orthorhombic ordered Mg0.5Zn0.5O [Pmc2_1] | r2SCAN | powder SHG coefficient: 2.55 pm/V | largest second-harmonic generation d coefficient for all-parallel polarisations: 5.85 pm/V | Miller coefficient: 0.187 pm/V
monoclinic BaAgAuGeSe4 [C2] | HSE06 with spin–orbit coupling | intrinsic carrier concentration n_i at T = 600 K: 7.8e+15 cm⁻³ | intrinsic carrier concentration n_i at T = 900 K: 2.1e+17 cm⁻³
hexagonal diamond Si, p-type carriers | r2SCAN with spin–orbit coupling (remark: The undoped crystal's own electrons and holes change the coefficient by 10 μV/K or more up to 10¹⁸ per cm³ at 600 K and up to 10¹⁹ at 900 K, and the second set's often at heavier doping and lower temperature too. Those values, of which some even have their sign reversed, hang on the gap, and on giving electrons and holes the same relaxation time. r2SCAN usually makes a gap too narrow. HSE06 gives these bands a gap of 0.95 eV) | (PF/τ)_max (900 K, abs(S) ≥ 100 μV/K): 29 ×10¹⁰ W/(m K² s)
melilite-type Ba2ZnGe2OS6 | r2SCAN | Ba-projected ⟨ω_ph⟩: 87 cm^-1 | Zn-projected ⟨ω_ph⟩: 144 cm^-1 | Ge-projected ⟨ω_ph⟩: 228 cm^-1 | O-projected ⟨ω_ph⟩: 404 cm^-1 | S-projected ⟨ω_ph⟩: 238 cm^-1
tetragonal AgCuAl2Te4 [I-42m], electron carriers | HSE06 with spin–orbit coupling | maximum S²σ/τ at room temperature: 6.0 ×10¹⁰ W/(m K² s) | maximum S²σ/τ at 600 K: 25 ×10¹⁰ W/(m K² s) | maximum S²σ/τ at 900 K: 51 ×10¹⁰ W/(m K² s)
Zn3InGaO6 [R3m] | r2SCAN with spin–orbit coupling | intrinsic thermopower at 900 K with a scattering rate proportional to the density of states: -849 μV K⁻¹
monoclinic AgIn(SO4)2 [C2/m], electron carriers | HSE06 with spin–orbit coupling | maximum S²σ/τ at room temperature: 3.0 ×10¹⁰ W/(m K² s) | maximum S²σ/τ at 600 K: 8.2 ×10¹⁰ W/(m K² s) | maximum S²σ/τ at 900 K: 15 ×10¹⁰ W/(m K² s)
orthorhombic Cs2SnAs2 [Ibam] | r2SCAN with spin–orbit coupling (remark: The undoped crystal's own electrons and holes change the coefficient by 10 μV/K or more up to 10¹⁸ per cm³ at 900 K, and the second set's often at heavier doping and lower temperature too. Those values hang on the gap, and on giving electrons and holes the same relaxation time. r2SCAN usually makes a gap too narrow. HSE06 gives these bands a gap of 1.68 eV) | σ_aa/τ at zero doping and T = 900 K: 0.0011 ×10¹⁸ per Ω m s | intrinsic electrical conductivity in the b direction divided by the relaxation time at 900 K: 0.0012 ×10¹⁸ per Ω m s | ratio of c-axis electrical conductivity to relaxation time at 900 K without doping: 0.0064 ×10¹⁸ per Ω m s
trigonal ordered W0.75Mo0.25Se1.5S0.5 [P3m1], at T = 300 K | r2SCAN+rVV10 | median group velocity v_g of the heat carriers in the direction of maximum thermal conductivity: 2.3 km s⁻¹ | median heat-carrier lifetime in the most thermally conductive direction: 58 ps
tetragonal SrSnF4 [P4/nmm] | r2SCAN+rVV10 (remark: has imaginary modes) | largest imaginary phonon frequency: -71 cm^-1 | phonon cutoff frequency: 486 cm^-1 | highest zone-centre LO frequency: 480 cm^-1
monoclinic WO2(TeO3) [Cc], electron carriers | HSE06 with spin–orbit coupling | thermopower S with 1e+18 carriers/cm³ at 600 K: -774 μV K⁻¹ | thermopower S with 1e+19 carriers/cm³ at 600 K: -576 μV K⁻¹ | thermopower S with 1e+20 carriers/cm³ at 600 K: -379 μV K⁻¹ | thermopower S with 1e+21 carriers/cm³ at 600 K: -185 μV K⁻¹
wurtzite CdTe [P63mc], holes | PBEsol on HSE06 bands with spin–orbit coupling | total density-of-states effective mass at room temperature: 0.57 m0 | effective DOS N_eff (T = 300 K): 1.1 ×10¹⁹ per cm³ | calculated Seebeck coefficient S at room temperature and 1 × 10¹⁸ cm⁻³: 440 μV K⁻¹ | calculated maximum power factor S²σ at room temperature: 12 μW/(cm K²) | ε_inf: 7.30 | ε_s: 10.3
monoclinic SrP2O6 [P2_1/c], p-type carriers | HSE06 with spin–orbit coupling (remark: The holes are so heavy that they may hop rather than move in bands, which the calculation assumes) | thermopower S with 1e+18 carriers/cm³ at 900 K: 832 μV K⁻¹ | thermopower S with 1e+19 carriers/cm³ at 900 K: 634 μV K⁻¹ | thermopower S with 1e+20 carriers/cm³ at 900 K: 436 μV K⁻¹ | thermopower S with 1e+21 carriers/cm³ at 900 K: 236 μV K⁻¹
orthorhombic Ca(ClO2)2 [Ccce], at T = 600 K | r2SCAN+rVV10 | median mean free path of heat-carrying phonons: 7.8 nm | median phonon group velocity (heat-carrying modes): 2.8 km s⁻¹ | κ-weighted median phonon relaxation time: 2.3 ps
sulvanite Cu3VS4 [P-43m] | r2SCAN (remark: without LO-TO splitting) | highest Γ-point phonon frequency: 451 cm^-1
orthorhombic NiCr2O4 [Ima2] | r2SCAN+U | vibrational Helmholtz free energy at 50 K: 75 meV per atom | vibrational Helmholtz free energy at 100 K: 74 meV per atom | vibrational Helmholtz free energy at 200 K: 68 meV per atom | vibrational Helmholtz free energy at 298 K: 55 meV per atom | vibrational Helmholtz free energy at 600 K: -17 meV per atom | vibrational Helmholtz free energy at 1000 K: -168 meV per atom
hexagonal CaAuAs [P6_3/mmc] | r2SCAN with spin–orbit coupling (remark: The undoped crystal's own electrons and holes change the coefficient by 10 μV/K or more up to 10²⁰ per cm³ at 300 K, up to 10²⁰ at 600 K and up to 10²⁰ at 900 K, and the second set's often at heavier doping and lower temperature too. Those values hang on the overlap, and on giving electrons and holes the same relaxation time. r2SCAN can close a real gap) | intrinsic thermopower at room temperature with a scattering rate proportional to the density of states: 10 μV K⁻¹ | intrinsic thermopower at 600 K with a scattering rate proportional to the density of states: 3 μV K⁻¹ | intrinsic thermopower at 900 K with a scattering rate proportional to the density of states: 3 μV K⁻¹
BaBiMgF7 [P21/c] | r2SCAN | constant-volume specific heat capacity at 298 K: 0.436 kJ/(kg K)
M'-YTaO4 | r2SCAN | √⟨u_a²⟩ of Y at 298 K: 0.062 Å | Y rms displacement from equilibrium along b, ⟨u_b²⟩^(1/2), at 298 K: 0.065 Å | Y c-axis RMS displacement at 298 K: 0.062 Å | √⟨u_a²⟩ of Ta at 298 K: 0.056 Å | Ta rms displacement from equilibrium along b, ⟨u_b²⟩^(1/2), at 298 K: 0.059 Å | Ta c-axis RMS displacement at 298 K: 0.052 Å
rhombohedral NiGeO3 [R-3], at T = 300 K | r2SCAN+U | 3rd-order/2nd-order force ratio in percent for thermal displacements with classical statistics: 13 | percentage share of four-phonon interactions in the scattering of heat-conducting phonons: 3 | percentage of lattice thermal conductivity from wave-like tunnelling: 2
monoclinic ordered Mg0.5Zn0.5S [Cm], at T = 600 K | r2SCAN | intragrain lattice thermal conductivity along a for a grain size of 100 nm: 3.5 W m-1 K-1 | lattice contribution to the thermal conductivity along b within one grain of size 100 nm: 4.7 W m-1 K-1 | intragranular κ_lat along the c axis (grain size 100 nm): 3.2 W m-1 K-1
BeO [P42/mnm], electrons | HSE06 with spin–orbit coupling | thermopower S with 1e+18 carriers/cm³ at 600 K: -513 μV K⁻¹ | thermopower S with 1e+19 carriers/cm³ at 600 K: -317 μV K⁻¹ | thermopower S with 1e+20 carriers/cm³ at 600 K: -139 μV K⁻¹
RbCr3S3 [P63/m] | r2SCAN | Rb-projected ⟨ω_ph⟩: 66 cm^-1 | Cr-projected ⟨ω_ph⟩: 205 cm^-1 | S-projected ⟨ω_ph⟩: 241 cm^-1
tetragonal Y2PtN2 [I4/mmm] | r2SCAN | pressure coefficient of the highest-frequency mode: 4.0 cm-1/GPa | Gruneisen parameter of the highest phonon mode: 1.01 | minimum mode Grüneisen parameter for frequencies at or above 50 cm-1: 1.01 | volumetric elastic modulus: 162 GPa